With r2SCAN meta-GGA, we obtain for RbNaCeF6 (space group P-31c) an energy separation between the two lowest conduction bands of 0.00 eV, a hole mass of 24 m_e, a DOS effective mass m*_DOS (holes) of 18 m_e, an effective density of states for holes at T = 300 K of 1.9e+21 cm^-3 and a splitting of the top two valence bands of 0.00 eV.